1. Cr5Ir6W (space group P2/m, monoclinic): DFT (r2SCAN) plasma energy 3.67 eV, Fermi-surface rms average of vF 3.08 ×10⁵ m/s, resistivity–mean free path product (ρλ) 13.8 ×10⁻¹⁶ Ω m², minimum plasma frequency 3.45 eV, ωp,max 3.82 eV, ρλ along the most favorable axis 13.5 ×10⁻¹⁶ Ω m²
2. PtZn5 (space group C2/m, monoclinic): DFT (r2SCAN) plasma energy 7.58 eV, Fermi-surface rms average of vF 11.9 ×10⁵ m/s, resistivity–mean free path product (ρλ) 10.4 ×10⁻¹⁶ Ω m², minimum plasma frequency 7.12 eV, ωp,max 8.10 eV, ρλ along the most favorable axis 9.32 ×10⁻¹⁶ Ω m²
3. LaMg2Pt (space group Cmcm, orthorhombic): DFT (r2SCAN) plasma energy 3.24 eV, Fermi-surface rms average of vF 4.17 ×10⁵ m/s, resistivity–mean free path product (ρλ) 21.5 ×10⁻¹⁶ Ω m², minimum plasma frequency 2.14 eV, ωp,max 4.24 eV, ρλ along the most favorable axis 13.8 ×10⁻¹⁶ Ω m²
4. La2RuC4 (space group Ibam): DFT (r2SCAN) plasma energy 1.74 eV, Fermi-surface rms average of vF 3.48 ×10⁵ m/s, resistivity–mean free path product (ρλ) 60.8 ×10⁻¹⁶ Ω m², minimum plasma frequency 1.06 eV, ωp,max 2.54 eV, ρλ along the most favorable axis 31.6 ×10⁻¹⁶ Ω m²
5. Ga10Hf11 (space group I4/mmm, tetragonal): DFT (r2SCAN) plasma energy 1.35 eV, Fermi-surface rms average of vF 1.68 ×10⁵ m/s, resistivity–mean free path product (ρλ) 49.8 ×10⁻¹⁶ Ω m², minimum plasma frequency 1.21 eV, ωp,max 1.58 eV, ρλ along the most favorable axis 35.7 ×10⁻¹⁶ Ω m²
6. Cu2Hf2Ni5 (space group C2/m, monoclinic): DFT (r2SCAN) plasma energy 3.56 eV, Fermi-surface rms average of vF 3.35 ×10⁵ m/s, resistivity–mean free path product (ρλ) 14.2 ×10⁻¹⁶ Ω m², minimum plasma frequency 2.42 eV, ωp,max 4.27 eV, ρλ along the most favorable axis 10.2 ×10⁻¹⁶ Ω m²
7. VMo4Al (space group C2/m): DFT (r2SCAN) plasma energy 3.57 eV, Fermi-surface rms average of vF 3.28 ×10⁵ m/s, resistivity–mean free path product (ρλ) 13.9 ×10⁻¹⁶ Ω m², minimum plasma frequency 3.24 eV, ωp,max 3.80 eV, ρλ along the most favorable axis 12.1 ×10⁻¹⁶ Ω m²
8. SnTeY2 (space group R-3m, rhombohedral): r2SCAN+rVV10 plasma energy 2.25 eV, Fermi-surface rms average of vF 6.09 ×10⁵ m/s, resistivity–mean free path product (ρλ) 60.3 ×10⁻¹⁶ Ω m², minimum plasma frequency 2.11 eV, ωp,max 2.32 eV, ρλ along the most favorable axis 57.9 ×10⁻¹⁶ Ω m²